formula & theory & result \\
\hline
NdSe(100) on SrAs(10-10) & r2SCAN+rVV10 & minimum distance across the interface d_min 2.97 angstrom; dipole-induced potential shift at the interface 0.183 eV \\
In0.375Ga0.625As0.25Sb0.75/AlSb on AlSb(001) & HSE06 + spin-orbit coupling & electron barrier from In0.375Ga0.625As0.25Sb0.75 into AlSb 0.916 eV; hole barrier from In0.375Ga0.625As0.25Sb0.75 into AlSb 0.387 eV; theoretical energy gap of In0.375Ga0.625As0.25Sb0.75 0.240 eV; theoretical energy gap of AlSb 1.54 eV \\